{"formula": "gas-phase electron-impact dissociative ionization e + SFBr → SF⁺ + Br + 2e", "xc": "B2GP-PLYP-D3(BJ)//ωB97X-D3(BJ)", "remark": "not checked against measurements", "minimum energy thermochemically required for the reaction at 0 K [eV]": 12.25}
{"formula": "the gas-phase dissociative ionization e⁻ + SbHMe2 → SbMe2 + H⁺ + 2 e⁻", "xc": "CCSD(T)//ωB97X-D3(BJ)", "remark": "not checked against measurements", "minimum energy thermochemically required for the reaction at 0 K [eV]": 16.40}